Compound & Space group & System & Theory & Unit-cell edge length a [Å] & Cell parameter along the c axis [Å] & Mean distance between the dopant and its 4 nearest neighbours [Å] & Relative change in volume per atom [%] \\
\hline
tetragonal ordered Cd$_{0.25}$Zn$_{0.75}$Se & #115 & Sb$_{Zn}$ defect (site 1 of 2), 8.33% Sb substitution & r²SCAN & 4.135 & 11.71 & 2.805 & 3.667 \\